First-principles data

α-cristobalite SiO₂(101) slab bearing 4.9 single silanols (≡Si-OH) per square nanometer of surface, band of the bend of OH bonded to Si (mixed with the motion of the slab's own bonds; Si-O stretch of OH bonded to Si; 4 modes per cell) at the reacting site before the step O-H* + HfCp(NMe2)3 → O-Hf(C5H5)(NMe2)2* + HNMe2, slab model with a cell area of 1.6 nm² by r²SCAN+rVV10 => share of the named motion in the band 53 %
β-Si3N4(0001) with 6.0 NH2 and 6.0 NH per nm², band of the antisymmetric Si-N stretch of NH bonded to two Si (mixed with the bend of NH bonded to two Si; one mode per cell) at the reacting site after the step N-H* + MoF6 → N-MoF5* + HF, 1.5 nm² cell by r²SCAN+rVV10 (remark: the product may have lower forms; less sure, as it couples to atoms that were held) => share of the named motion in the band 59 %
surface-hydroxylated α-Al₂O₃(0001) with bridge-bonded OH at an areal density of 15.3 nm⁻², band of the bend of OH bonded to two Al (mixed with the bend of OH bonded to two Al and Hf; the highest in wavenumber of 4 such; one mode per cell) at the reacting site after the step O-H* + Hf(MeCp)2Me(OMe) → O-Hf(MeCp)2(OMe)* + CH4, slab model with a cell area of 1.4 nm² by r²SCAN+rVV10 (remark: the product may have lower forms) => share of the named motion in the band 70 %
hydroxylated (-111)-oriented monoclinic HfO₂ surface with 2.3 × 10¹⁴ terminal and 2.3 × 10¹⁴ bridging OH per cm², band of the antisymmetric Hf-O stretch of O bonded to four Hf (mixed with the skeletal bend at Hf bonded to two Cl and three O; skeletal bend at Hf bonded to six O; one mode per cell) at the reacting site before the step (O)2HfCl2* + H2O → (O)2HfCl(OH)* + HCl (earlier: HfCl4 binds at O-H and loses Cl as HCl, then the grafted group loses Cl as HCl to another O-H), slab model with a cell area of 1.3 nm² by r²SCAN+rVV10 (remark: less sure, as it couples to atoms that were held) => share of the named motion in the band 36 %
H/Si(100)-(2×1) at 1 ML coverage (one H on each dimerized Si), band of the skeletal bend at CH bonded to two C and Hf (mixed with the skeletal bend at Hf bonded to five C, two N and Si; bend of CH bonded to two C and Hf; 2 modes per cell) at the reacting site after the step Si-H* + HfCp(NMe2)3 → Si-Hf(C5H5)(NMe2)2* + HNMe2, slab model with a cell area of 1.2 nm² by r²SCAN+rVV10 (remark: the product may have lower forms) => share of the named motion in the band 55 %
clean Ru(0001), band of the skeletal bend at C bonded to two C and N (mixed with the skeletal bend at CH bonded to two C and Ru; the highest in wavenumber of 3 such; one mode per cell) at the reacting site after the step aniline → NHPh* + H* (aniline dissociates at a bond to H), slab model with a cell area of 1.0 nm² by r²SCAN+rVV10 (remark: the product may have lower forms) => share of the named motion in the band 46 %
NH₂/H-terminated AlN(10-10) (one NH₂ on each surface Al, one H on each surface N), band of the skeletal bend at N bonded to two C and Hf (mixed with the rock of CH3 bonded to C; antisymmetric Hf-N stretch of N bonded to two C and Hf; one mode per cell) at the reacting site after the step N-H* + Hf(NEtMe)4 → N-Hf(NEtMe)3* + HNEtMe, slab model with a cell area of 0.9 nm² by r²SCAN+rVV10 (remark: noisy force constants; the product may have lower forms) => share of the named motion in the band 34 %